[DFT-r2SCAN] amorphous In-Zn mixed oxide with a molar In-to-Zn ratio of 1:2, O atom (bonded to 1 In and 3 Zn; 2.75 Å from the defect) at an O vacancy holding two H (charge 0; as two H on metals; the missing O was bonded to 2 In and 2 Zn; nearest metals Zn at 1.9 Å, In at 2.1 Å, In at 2.2 Å, Zn at 3.0 Å and Zn at 3.3 Å) (remark: such values missed their lab check; a learned potential made the glass): ¹⁷O quadrupole coupling C_Q (eQV_zz/h) = -2.40 MHz, quadrupolar asymmetry = 0.73